compound; symmetry; case; theory; remark; result
a-In2O3; -; "In atom (bonded to 6 O; 3.62 Å from the defect) at two interstitial H from a split H2 (charge 0; as one H on metal and a hydroxyl; the metals nearest to either H are In at 1.9 Å, In at 2.1 Å, In at 2.6 Å, In at 2.6 Å and In at 3.1 Å)"; LAK on r²SCAN geometries; "such values missed their lab check, which had only other elements; a learned potential made the glass; includes a lasting rearrangement of the glass"; indium-115 quadrupolar coupling C_Q -109 MHz
a shorted capacitor of wurtzite Al0.67Sc0.33N (0001) between Ti-ended TiN(111) electrodes; -; 8 cation planes thick, ordered alloy with zigzag chains of the rarer cation, rock-salt TiN strained to fit the film, single domain, with 1/3 F added for each outermost cation at its top interface, polarized away from the top interface; PBEsol on r²SCAN+rVV10 geometries; "the same calculation in HSE06 missed its lab check; the electrode is strained by up to 5.6%; an interface reacted; a band edge is near the Fermi level in r2SCAN+rVV10, so carriers may spill into the film"; "electron barrier Φ_e at the interface with negative bound polarization charge 0.09 eV; electron Schottky barrier height with polarization pointing toward the interface 1.52 eV; hole Schottky barrier height with polarization pointing away from the interface 2.72 eV; hole barrier height for polarization directed toward the interface 1.29 eV"
hexagonal tantalum aluminum carbide (Ta2AlC); P63/mmc; bound N–vacancy pair, with the vacancy on the Ta site,, 3 Al and 1 Ta around the nitrogen atom; r²SCAN+rVV10 on rescaled r²SCAN geometries; "not checked against measurements; a site further from the vacancy may bind it more"; "interstitial N–vacancy binding energy without zero-point correction (positive = attractive) -0.77 eV; energy released when the vacancy captures an interstitial N atom (positive if exothermic, with r²SCAN zero-point correction) -0.77 eV"
low-cristobalite SiO2(101) (single-silanol coverage: 4.9 nm⁻²); -; band of the bend of OH bonded to Hf and Zr (one mode per cell) at the reacting site after the step Zr-O-H* + Hf(NMe2)4 → Zr-O-Hf(NMe2)3* + HNMe2 (earlier: ZrCl4 binds at O-H and loses Cl as HCl, then H2O replaces the grafted group's Cl with OH, releasing HCl (three times)), in-plane cell area of 1.6 nm²; r²SCAN+rVV10; "not checked against measurements; the product may have lower forms"; infrared intensity I_⊥ (per cell, field perpendicular to the surface plane) 40 km/mol
aqueous-phase conversion of [Cr(C2H8N2)(H2O)4]³⁺ to [Cr(C2H8N2)2(H2O)2]³⁺ by uptake of neutral C2H8N2 and loss of 2 H2O; -; ligand, in any protonation state: ethylenediamine; r²SCAN-D4/SMD//B3LYP-D4 with no outer waters; "the same calculation in ωB97M-V/SMD missed its lab check; the method's mean absolute error on like measurements is 10.1 log units"; binding constant expressed as log10 K at 25 °C 15.9
tetragonal hafnium silicate; I41/amd; substitutional Ti impurity at the Hf site, charge +1, spin 1/2, about C1 symmetry, nucleus: O with 1 Si at 1.67 Å and 1 Hf at 2.13 Å, with the most spin; DFT-HSE06; -; "¹⁷O principal hyperfine coupling constant (smallest in magnitude) 53.6 MHz; intermediate-magnitude principal value of the ¹⁷O hyperfine tensor 54.5 MHz; ¹⁷O principal hyperfine coupling constant (largest in magnitude) -262 MHz; A_iso^core(¹⁷O) 88.7 MHz"
wurtzite aluminum nitride; P63mc; substitutional Zr impurity at the Al site paired with a substitutional Ti impurity at the Al site, charge +1, spin 1/2, about Cs symmetry, nucleus: Al with 4 N at 1.87 to 1.90 Å, 3.16 Å from the atom with the most spin, mean of 2 alike; r²SCAN on HSE06 geometries; the isotropic part lacks core polarization; "a_iso(²⁷Al) 10.1 MHz; ²⁷Al anisotropic hyperfine constant b (A∥ = a + 2b) 0.82 MHz"
MoCp2Cl2 adsorbed on Mo(110) precovered with 5.7 CH3 per nm²; -; in-plane cell area 1.75 nm²; r²SCAN+rVV10//rev-vdW-DF2; "the same calculation in rev-vdW-DF2 missed its lab check on clean surfaces; an adsorbed state may be short-lived"; E_ads (negative if bound) -1.44 eV
amorphous SiOCN containing 11 atomic percent hydrogen (modeled as Si40O40N18C10H14); -; reaction Si-N + HBr → Si-Br + H-N of one molecule with one Si-N bond, single representative site, bond length 1.78 Å, nearest neighbors 1 O, 2 N and 1 C for the attacked Si and 3 Si for the leaving N, Si–N–Si angles of 109° and 126° with the breaking bond; rev-vdW-DF2 on r²SCAN+rVV10 geometries; "barely checked against measurements; the glass is a bond-switching model; probably about 0.2 eV too low, to judge by coupled cluster on molecules; the attacked bond doesn't fully break"; "relative TS energy ΔE_TS (w.r.t. the gas-phase reactant and guest-free glass) 1.35 eV; activation energy E_a from the lowest-energy pre-reaction state at the bond 1.93 eV"
InGaZnO4 in a low-density amorphous state at 5.53 g/cm³; -; "O vacancy holding one H (charge 0; as H on metal; the missing O was bonded to 2 In, 1 Ga and 1 Zn; nearest metals Ga at 1.8 Å, In at 2.0 Å, In at 2.5 Å, Zn at 2.6 Å and In at 3.2 Å)"; DFT-r2SCAN; "not checked against measurements; a learned potential made the glass; this form is never the stable one in HSE06"; "overall ESR hyperfine broadening from In, Ga and H nuclei (standard deviation σ) 438.0 mT; RMS field spread σ_B of the whole In, Ga and H EPR hyperfine pattern about its center of gravity (largest single-nucleus contribution excluded) 13.0 mT; participation ratio (PR) of the spin density as a fraction of a roughly 170-atom cell 0.041"
rutile titanium dioxide; -; substitutional Ni impurity at the Ti site, spin magnetic moments of 1 and 0 μB in charge states +1 and 0, respectively; DD-r²SCAN + one-dimensional multiphonon theory with HSE06 coupling; "one charge is never the lowest (negative U); the spin is unsure; the same atoms are lower as another defect; depends on the cell's size; the host also self-traps holes; from an extrapolated curve; such values missed their lab check badly, and real capture can be far faster"; direct multiphonon hole capture cross-section at room temperature, charge state 0 2.6e-15 cm²
initially bare GaN(10-10) surface at HBr coverage of 4.1 nm⁻²; -; removal of one surface atom as GaBr3(g), surface area of 0.99 nm² per cell; RPBE//r²SCAN+rVV10; "not checked against measurements; an upper bound"; energy of removal at the most favourable site found, using surface ligands where any are needed 6.48 eV
single Zn adatom on β-Si3N4(10-10) with 4.5 NH2 and 4.5 NH per nm²; -; no chemical reaction with the support; DFT-PBEsol; the same calculation in r2SCAN+rVV10 missed its lab check; binding energy relative to the free atom (positive = bound) 0.11 eV
hexagonal titanium aluminum carbide (Ti2AlC); P63/mmc; Na diffusing by the vacancy mechanism, substitutional on the Al site, paired with V_Al; optB86b-vdW on r²SCAN geometries; "not checked against measurements; a structure wasn't relaxed in its final electronic state"; solute–vacancy binding energy (positive = attractive) 0.05 eV
As2Se3 (amorphous); -; reaction As-Se + NH3 → As-NH2 + H-Se of one molecule with one As-Se bond, product of attack on As with 3 Se ligands, at one bond of length 2.46 Å selected for a low TS, leaving Se attached to 2 As at 91° relative to the bond; r²SCAN+rVV10; a learned potential made the glass; "Bader charge on As at the site of attack 0.87 e; net Bader charge on the departing Se -0.14 e; q_Bader(N of the molecule) -1.30 e; Bader charge on the transferred H atom -0.04 e"
fluorine substituting for oxygen in amorphous indium zinc oxide with In:Zn = 1:1; -; site average; HISS; "a learned potential made the glass; not checked against measurements; the sites that gave a value needn't be typical; some of the neutral vacancies are shallow in r2SCAN, and may ionise in a larger cell"; Fermi level, counted upwards from the conduction band minimum, at which the ion takes two electrons and parts into a neutral O vacancy and a distant ion (charge +1) 0.47 eV
tetragonal (P42/nmc) ZrO2 with Ca on 6.25% of the cation sites and compensating vacancies on 3.12% of the O sites; -; clamped to the polar phase's (001) plane at +2% biaxial strain, in its own lowest orientation, one quasi-random Zr30Ca2O62 cell; DFT-r2SCAN; "not checked against measurements; the tetragonal cell is distorted, and is tetragonal only on average"; "minimum pseudocubic lattice parameter 5.088 Å; intermediate edge length of the pseudocubic cell 5.203 Å; longest edge of the pseudocubic cell 5.344 Å"
polar orthorhombic hafnium oxide; Pca21; O-site vacancy paired with a substitutional Sr impurity at the Hf site, most favourable atomic arrangement for each defect charge; DD-r²SCAN; not checked against measurements; "ΔV_rel (q = -2, E_F = E_V) 11.1 Å^3; Ω_rel for q = -2 with E_F at the conduction-band minimum 7.5 Å^3; biaxial strain coefficient of the formation energy ((001) plane, tensile strain positive) in charge state -2, Fermi energy at the valence-band maximum -204 meV/%; strain derivative of the defect formation energy under uniaxial tension along [100], charge state -2, Fermi level at the VBM -24 meV/%"
cubic iridium; Fm-3m; freestanding 3.11 nm thick membrane with (111) surface orientation, made, thickness: 14 atomic layers, adsorbate: N (ordered, top side only), coverage: 7.8 atoms/nm²; DFT-r2SCAN; the adsorbed layer is unstable against desorbing as molecules; "adsorption height of N relative to the highest film atom 1.14 Å; closest contact distance from adsorbed nitrogen to any iridium atom 1.92 Å"
interstitial H in amorphous In-Mg-O with an In/Mg atomic ratio of 5/1; -; 145-atom supercell, sample 3; DFT-r2SCAN; "a learned potential made the glass; not checked against measurements"; "mean O-site energy relative to the most stable form identified, over all O sites, +1 charge state 0.85 eV; standard deviation of the energy distribution over all O sites, +1 charge state 0.40 eV"
fourth transition state in the aqueous cleavage of the Si-Si bond of SiHF2-SiH3 (a cluster model of silicon) by HF2⁻ with NH4⁺; -; "3 further explicit waters, etchant at 1 mol/L, its parts already together, associative path; at this point: 2 H transfers"; ωB97M-V/SMD//B3LYP-D4; -; "IAO charge on the central Si atom 1.80 e; partial charge on the leaving silicon from intrinsic atomic orbital analysis -0.14 e"
reaction of adsorbed cyclo[C(O)CCH2CH2CHCCH2CH2] with adsorbed O to adsorbed cyclo[C(O)CCHCH2CHCCH2CH2] and OH on Pt(111); -; -; r²SCAN+rVV10//rev-vdW-DF2; not checked against measurements; Δ_rE for separately adsorbed species -0.47 eV
zinc blende gallium arsenide; -; interstitial Ir atom, charge +2, spin 1/2, about Cs symmetry, nucleus: Ga with 4 As at 2.44 to 2.47 Å, 4.1 Å from the atom with the most spin, mean of 2 alike; DD-PBE0 on HSE06 geometries; -; spin-up minus spin-down electron count in the atom's Voronoi cell 0.026 electrons
Ag diffusion along the coincidence interface of Cu(111) with β-Si3N4(0001); -; matched at 9:1 surface cells, rotated by 0°, Si3N4 strained by -0.3% and -0.3%; DFT-PBEsol; "the same calculation in r2SCAN missed its lab check; an idealized interface"; segregation energy relative to the most stable site in bulk Cu (negative = favourable) -0.27 eV